## gas-phase dissociation IrCp(C2H4)2⁻ → IrCp(C2H4)⁻ + C2H4
ωB97M-V//ωB97X-D3(BJ) results
remark: not checked against measurements; the ion is at best metastable
dissociation energy D_0: 0.61 eV

## gas-phase release of a singly charged chlorine cation from TeCl2⁺ to form TeCl
ωB97M-V//ωB97X-D3(BJ) results
remark: not checked against measurements
dissociation energy D_0: 6.68 eV